Simulation summary

Formula & Space group & System & Theory & Remark & Result & experiment \\
\hline
Pd6BiSb3Se4 & #8 & - & PBE & - & formation energy from the elements -0.4 eV atom⁻¹ & - \\
In2SeS & #160 & freestanding sheet, 2 monolayers & PET-MAD-S 1.6+D3(BJ) (machine-learned potential) & - & cleaving energy 0.3 J m-2 & - \\
Al5GeH18 & #5 & long dopant–dopant distance & revPBE & doubtful: it includes the strain energy of another functional's geometry & pair interaction energy (negative = attractive) -0.396 eV & - \\
ThRh2 & P63/mmc & (10-10) surface, 4.0 Å film & r2SCAN & - & average nearest-neighbour interatomic distance 2.613 Å; height difference between the highest and lowest nuclei in the film 2.445 Å; min. internuclear distance 2.438 Å & - \\
SiSn & #8 & - & AM05 & doubtful: it includes the strain energy of another functional's geometry & formation energy from the elements 0.1 eV atom⁻¹ & - \\
Pt3CuAl4 & #146 & neutral V_Al (next to 2 Cu and 5 Pt), 32-atom host supercell, chemical potentials taken from the elemental phases & r2SCAN & - & formation enthalpy 1.6 eV & - \\
rhombohedral perovskite CsGeBr3 & - & neutral Br_i, 35-atom host supercell, chemical potentials taken from the elemental phases & PBEsol & - & formation enthalpy 0.3 eV & - \\
NbMoSe2Te2 & #187 & Sb_Nb, 1/4 substitution & r2SCAN+rVV10 & - & substitution energy 3.5 eV & - \\
Ni4Fe3Pt & #139 & - & PBEsol & - & density of states N(E) averaged over approximately EF ± 0.4 eV 0.838 states/eV per atom; near-EF spin polarization -48.98 %; highest spin magnetic moment among all atomic sites 2.766 Bohr magnetons; ΔE_mix vs. P4/mmm NiFe and P4/mmm NiPt -19.66 meV per atom & - \\
paraguanajuatite (Bi2Se3) & - & freestanding sheet, 3 monolayers & PBE+D3(BJ) & - & electron affinity (EA) 5.1 eV & - \\
Zn2CdHg3Te6 & Cm & - & PBEsol & - & atomic volume 32 Å³/atom & - \\
In2AlAsSb2(010) surface & #44 & film thickness 13.2 Å & r2SCAN & - & electron affinity (EA) 4.0 eV & - \\
Sn3Ge4Si5 & #156 & neutral Si_Ge (site 2 of 4), 36-atom simulation cell & r2SCAN & - & mean radial shift ⟨Δr⟩ of the defect's first neighbours (negative if inward) -0.042 Å; largest displacement of a host atom 0.043 Å & - \\
Pb3Cd3SeS2Te3 & #8 & - & PBE & - & ΔE_mix vs. R3m PbCdSeTe and R3m PbCdSTe 0.802 meV per atom & - \\
Mg2CdZn3O6 & #8 & - & PBE+D3 & doubtful: it includes the strain energy of another functional's geometry & formation energy from the elements -1.8 eV atom⁻¹ & - \\
Nb & Im-3m & (311) surface, 5.0 Å film & PBEsol & - & surface energy per unit area 2.7 J m-2 & Nb (Im-3m): mean surface energy = 2.1 J/m² (high temperature, near melting point) \\
orthorhombic YNiO3 perovskite & - & - & PBE & - & crystallographic density Dx 6.032 g/cm3; average nearest-neighbour interatomic distance 2.014 Å; lattice parameter a 5.568 Å; cell parameter along the b axis 7.440 Å; lattice constant c 5.199 Å; mean Ni–neighbor distance (6 nearest neighbors) 1.973 Å & - \\
L10 NiPt(110) surface & - & film thickness 5.7 Å & PBEsol & - & magnetic moment 0.5 Bohr magnetons per atom & - \\
HfTiN2 & #123 & - & r2SCAN & - & lattice parameter a 3.111 Å; lattice constant c 4.396 Å & - \\
M'-YTaO4(010) surface & #13 & film thickness 5.4 Å & PW91 & - & electron affinity (EA) 2.8 eV & - \\
EuIn2As2 & P63/mmc & neutral In interstitial, 30-atom cell, from the pure elements & PET-OMat-S (machine-learned potential) & - & formation enthalpy 1.6 eV & - \\
WMoSe4 & #12 & freestanding sheet, 2 monolayers & PBE+D3(BJ) & - & cleaving energy 0.6 J m-2 & - \\
PbO-type FeTe & - & freestanding sheet, 1-layer & PBE+D2 & - & magnetic moment 1.1 Bohr magnetons per atom & - \\
CeO2(100) surface & #141 & film thickness 6.4 Å & LDA & - & average nearest-neighbour interatomic distance 2.118 Å; height difference between the highest and lowest nuclei in the film 4.616 Å; min. internuclear distance 2.027 Å & - \\